DFT results

Calculations on α-MnMoO₄ (temperature: 300) with Boltzmann equation in PET-OMat, on a structure that the potential relaxed and DFT didn't yield a MLIP-predicted mean relative line width of the phonon modes at 300 K from the Peierls-Boltzmann equation of 7.89 %, a fractional contribution of the wave-like channel to κph at T = 300 K from the BTE using a machine-learning potential (MLP) of 34.50 %, a τ_4ph⁻¹/τ_tot⁻¹ for heat-carrying phonons at T = 300 K (machine-learned potential, Boltzmann equation) of 19.2 % and a phonon mean free path at 50% cumulative lattice thermal conductivity at 300 K (BTE, machine-learning potential) of 12.1 nm.
With Boltzmann equation in PET-MAD, on a structure that the potential relaxed and DFT didn't, we obtain for orthorhombic Y₄C₂F in Imma (temperature: 300) a MLIP-predicted mean relative line width of the phonon modes at 300 K from the Peierls-Boltzmann equation of 9.93 %.
Calculations on MgMn2(PO4)2 in P-1 (temperature: 300) with Boltzmann equation in PET-OMat, on a structure that the potential relaxed and DFT didn't yield a MLIP-predicted mean relative line width of the phonon modes at 300 K from the Peierls-Boltzmann equation of 2.94 %, a fractional contribution of the wave-like channel to κph at T = 300 K from the BTE using a machine-learning potential (MLP) of 9.13 %, a τ_4ph⁻¹/τ_tot⁻¹ for heat-carrying phonons at T = 300 K (machine-learned potential, Boltzmann equation) of 7.7 % and a phonon mean free path at 50% cumulative lattice thermal conductivity at 300 K (BTE, machine-learning potential) of 15.2 nm.
With Boltzmann equation in PET-OMat, on a structure that the potential relaxed and DFT didn't, we obtain for Na2CuFeO4 in P2/m (temperature: 300) a MLIP-predicted mean relative line width of the phonon modes at 300 K from the Peierls-Boltzmann equation of 12.56 %.